Simulation summary

crystal; symmetry; system; theory; remark; result
BaAg2TiSe4; I222; -2% biaxial strain in the (001) plane; PET-MAD-S 1.6 (machine-learned potential); -; volume per atom 27 Å3/atom
trigonal KAgBr2 (potassium silver bromide); P-3m1; +0.75% (0001) biaxial strain; DFT (PBEsol); without LO-TO splitting; highest Γ-point phonon frequency 147 1/cm
tetragonal SrCaSn2O6 (strontium calcium tin oxide); I-42m; same cell size and shape as SrCaRu2O6; vdW-DF-C09; -; theoretical band gap E_g 3.1 eV
rhombohedral ordered NiGe0.25Si0.75; R3; -1% (0001) biaxial strain; DFT-LDA; -; volume per atom 11 Å3/atom
trigonal Fe4Ta2O9 (iron tantalum oxide); P-3c1; +1.5% (0001) biaxial strain; revPBE; -; net magnetization 1.1 μB per atom
cubic CeMg intermetallic; Pm-3m; uniaxially strained by +2.4% along [001], zero transverse strain; PW91; doubtful; electronic density of states near the Fermi level (within about 0.2 eV) 3.659 states/eV per atom
tetragonal ordered Ge0.5Sn0.5O2; I41md; -; DFT (PBE); -; "ρ 6.338 g cm⁻³; mean NN distance 1.934 Å; lattice constant a 6.601 Å; c-axis lattice parameter 6.141 Å; average nearest-neighbor distance at the 6-coordinate Sn site 2.061 Å"
trigonal LuYO3 (lutetium yttrium oxide); P3m1; -; DFT (PBEsol); -; volume per atom 13 Å3/atom